Computed values

| Compound | Symmetry | Case | Functional | Remark | Result |
|---|---|---|---|---|---|
| polar orthorhombic (Pca21) ZrO2 with Sn on 6.25% of the cation sites | - | stress-free, one quasi-random Zr30Sn2O64 cell | PBEsol | not checked against measurements | lattice constant a 5.263 Å; lattice constant b 5.048 Å; lattice constant c 5.073 Å |
| monoclinic HfO2 | - | C–C defect pair (C_{O}–C_{O}), charge -2, at a 4-fold site of O and a 3-fold site of O, C1 symmetry, local vibrational mode: the 2nd highest of 2 | PBEsol at r2SCAN's lattice | its lab check passed, but had no case like this; may lie within the host's longitudinal optical band | harmonic wavenumber 812 cm-1 |
| reaction Ir(MeCp)(chd)* → Ir(cyclo[CH2CHCHCHCHCH])(MeCp)* + H* on Ir(111) precovered with 5.6 NH per nm² | - | 1.61 nm² cell, chd: 1,3-cyclohexadiene | harmonic transition-state theory on r2SCAN+rVV10//rev-vdW-DF2 | the same calculation in rev-vdW-DF2 missed its lab check on clean surfaces' barriers; the layer has a lower arrangement that the search missed; the search may have missed a lower arrangement of the layer; may be too fast, as any rise to the separated fragments isn't counted | log10 of the forward rate constant in s⁻¹ (200 °C) 2.2; log10 of the forward rate constant in s⁻¹ (300 °C) 4.0; log10 of the forward rate constant in s⁻¹ (400 °C) 5.2; log10 of the reaction probability per collision from the gas (300 °C, if the layer doesn't block it) -3.8 |
| dissociation of adsorbed NH3 into NH2* and H* on Si-terminated t-MoSi2(112) (tetragonal) | - | - | r2SCAN+rVV10//rev-vdW-DF2 | not checked against measurements | reaction energy (each species adsorbed separately) -0.64 eV |
| a-SiO2 with a surface OH coverage of 4.1 per nm² | - | reaction O-[C4H12NSi]* + HfCpCl3 → O-Hf(C5H5)Cl2* + [C4H12NSi]Cl (HfCpCl3 = trichloro(cyclopentadienyl)hafnium) at a full inhibitor layer of bis(dimethylamino)dimethylsilane (bound by SiMe2(NMe2)2 + H* → SiC4H12N* + C2H7N; 2.1 per nm²), less one molecule per cell,, 1.45 nm² surface unit cell, gas-phase pressure of 10 Pa | transition-state theory on optB88-vdW//r2SCAN+rVV10 | not checked against measurements; one patch of a glass that a learned potential made; the reference layer relaxed to a lower form; the slab has a lower form; with estimated vibrations | log10 of the rate constant of the reaction from the adsorbed state in s⁻¹ (250 °C) -4.1 |
| atomic Cl adsorbed on Mo(110) precovered with 8.0 N per nm² | - | 1.12 nm² cell | rev-vdW-DF2 | - | net Bader charge on the adsorbate -0.49 e; work function change on adsorption 0.02 eV; highest harmonic wavenumber of the adsorbate 258 cm-1 |
| bulk GaAs (F-43m) in which 1.56% of the arsenic sites are occupied by germanium (impurity density 3.4×10²⁰ cm⁻³) | - | periodically repeated neutral dopants, lattice constants fixed at the undoped r2SCAN values, no SOC | LAK on r2SCAN geometries | the same calculation in HSE06 missed its lab check | calculated change in the band gap on doping (between the host-like band edges) -0.054 eV |
| Si3Ge (P-4m2) doped with aluminum to 2.5×10²⁰ cm⁻³ (2.08% of the germanium sites) | - | ordered alloy, periodic dopants in charge state q = 0, undoped lattice parameters from r2SCAN, w/o SOC | TASK on r2SCAN geometries | not checked against measurements | Fermi level below the valence band edge (undoped host with as many holes in jellium) 0.164 eV |
| polar orthorhombic (Pca21) HfO2 with 75% Zr on the cation sites, the dopants filling adjacent cation planes in turn, normal to the a axis | - | relaxed lattice, Zr24Hf8O64 simulation cell | PBEsol | not checked against measurements | Hill bulk modulus 212 GPa; Hill shear modulus 107 GPa |
| an adlayer of atomic O on Si-terminated IrSi(011) (axes b < a < c) | - | 1.57 nm² cell | rev-vdW-DF2 | - | work function (0.6 per nm²) 5.19 eV; mean Bader charge per adsorbate (0.6 per nm²) -1.27 e |
| a-InGaZnO (In:Ga:Zn = 1:3:2) | - | O atom (of a hydroxyl; neighbours Ga at 1.89 Å (which has 4 O), Zn at 2.10 Å (4 O); H at 0.970 Å; 0.97 Å from the defect) at interstitial H (charge +1; as a hydroxyl; nearest metals Ga at 2.3 Å, Zn at 2.4 Å, Ga at 3.3 Å, Zn at 3.3 Å and Zn at 3.4 Å) | r2SCAN | such values missed their lab check; a learned potential made the glass; the sign means little, as η is near 1 | quadrupole coupling C_Q of ¹⁷O 6.88 MHz; field-gradient asymmetry η 0.95 |
| gas-phase oxidative addition Cu(hfac) + Si2H6 → Cu(SiH3)2(hfac) | - | hfac: hexafluoroacetylacetonate | transition-state theory with Eckart tunneling on r2SCAN-D4//ωB97X-D3(BJ) | the same calculation in ωB97M-V missed its lab check on rates; in ωB97M-V at 300 °C it's limited by collisions, so only an upper bound; overstated, as the saddle lies below the reactants; may be far slower at low pressure | log10 of the rate constant in cm³ molecule⁻¹ s⁻¹ (100 °C, high-pressure limit) -9.5; log10 of the rate constant in cm³ molecule⁻¹ s⁻¹ (200 °C, high-pressure limit) -9.5; log10 of the rate constant in cm³ molecule⁻¹ s⁻¹ (300 °C, high-pressure limit) -9.4; log10 of the rate constant in cm³ molecule⁻¹ s⁻¹ (400 °C, high-pressure limit) -9.4 |
| bare α-Al2O3 (0001) substrate | - | surface Al atom (bonded to 5 O; 0.6 Å below the adsorbate-free surface's top heavy atom) beside reacted ZnEt2 (split into C2H5Zn (on O) and C2H5 (on Al)), coverage 0.73 × 10¹⁴ cm⁻² | r2SCAN ΔSCF on r2SCAN+rVV10 geometries | its lab check passed, but had no case like this; other products may be lower | core-level Al 2p3/2 binding-energy shift (relative to the substrate's own line) -0.12 eV; initial-state part of the Al 2p3/2 shift (relative to the substrate's own line) -0.31 eV; final-state (screening) part of the Al 2p3/2 shift (relative to the substrate's own line) 0.19 eV |
| elementary step NH3* → NH2* + H* on NH-covered Rh(111) with 6.0 preadsorbed NH per nm² | - | 1.01 nm² surface supercell | harmonic transition-state theory on rev-vdW-DF2 | this method missed its lab check on clean surfaces' barriers | log10 of the forward rate constant in s⁻¹ (200 °C) 1.9; log10 of the forward rate constant in s⁻¹ (300 °C) 3.8; log10 of the forward rate constant in s⁻¹ (400 °C) 5.1; log10 of the backward rate constant in s⁻¹ (300 °C, per site at unit coverages) 5.7; log10 of the reaction probability per collision from the gas (300 °C, if the layer doesn't block it) -6.4 |
| gaseous La(SiH3)Cl2 | - | name: dichloro(silyl)lanthanum | ωB97M-V without VV10//ωB97X-D3(BJ) | not checked against measurements | mean static electronic polarizability 17.0 Å³ |
| gas-phase dissociation Zr(OiPr)2⁺ → Zr(OiPr)⁺ + OiPr | - | - | ωB97M-V//ωB97X-D3(BJ) | not checked against measurements | dissociation energy at 0 K 5.25 eV |
| molybdenite (MoS2) | P63/mmc, No. 194 | C substituting for Mo (C_{Mo}) | r2SCAN+rVV10 with HSE06 band edges | - | zero phonon line (electron capture at charge 0) 0.89 eV; relaxation energy (electron capture at charge 0) 0.07 eV; emission width at 300 K (electron capture at charge 0) 0.14 eV |
| H* on clean Al(111) | - | coverage of 0.91 × 10¹⁴ cm⁻² | r2SCAN+rVV10 | - | shortest bond from adsorbate H to surface Al 1.90 Å |
| the reaction Rh(Me-amd)(CO)2* → Rh(CO)2* + Me-amd* on Si-terminated MnP-type RhSi(011) (axes b < a < c) | - | Me-amd: N,N'-dimethylacetamidinate | harmonic transition-state theory on RPBE//rev-vdW-DF2 | a lower minimum than the products' lies just after the saddle; no saddle, as the path falls straight to the products | log10 of the backward rate constant in s⁻¹ (300 °C, per site at unit coverages) 2.4 |
| sinoite (Si2N2O) | - | F–vacancy defect pair (F_{O}–Vac_{N}), charge -1, spin 1/2, about C1 symmetry, nucleus: Si with 3 N at 1.75 to 1.77 Å and 1 Si at 2.51 Å, 2.51 Å from the atom with the most spin | r2SCAN on HSE06 geometries | the isotropic part lacks core polarization | isotropic ²⁹Si hyperfine coupling a -524 MHz; axial ²⁹Si hyperfine coupling b (A∥ = a + 2b) -21.9 MHz |
| wurtzite Ga0.565Sc0.435N, 180° domain wall, (21-30) wall plane | - | an IDB* broken by a kink at every 2.5 cells, which steps forward by shifting these kinks along, for one random draw of 216 sites with no configurational averaging | r2SCAN+rVV10 | - | mean bond length of Ga (inside a domain) 1.968 Å; mean bond length of Sc (inside a domain) 2.080 Å; mean bond length of Ga (at the wall) 1.970 Å; mean bond length of Sc (at the wall) 2.078 Å |
| gas-phase dissociative ionization e⁻ + Si(allyl)H3 → Si(allyl)H2⁺ + H + 2 e⁻ | - | - | r2SCAN-D4//ωB97X-D3(BJ) | not checked against measurements | thermochemical threshold energy at 0 K 10.25 eV |
| wz-ZnO with a cation-site Mg concentration of 66.7% | - | (0001) layer biaxially strained by +1%, one Mg32Zn16O48 quasirandom cell, no configurational averaging | r2SCAN+rVV10 | not checked against measurements | longitudinal sound speed along c at open circuit 7.04 km/s |
| COOH* dissociation to CO* + OH* on TaSi2(10-12)-Si | - | - | harmonic transition-state theory on RPBE//rev-vdW-DF2 | the surface itself rearranges | log10 of the forward rate constant in s⁻¹ (200 °C) 2.4; log10 of the forward rate constant in s⁻¹ (300 °C) 4.2; log10 of the forward rate constant in s⁻¹ (400 °C) 5.5; log10 of the backward rate constant in s⁻¹ (300 °C, per site at unit coverages) -6.0 |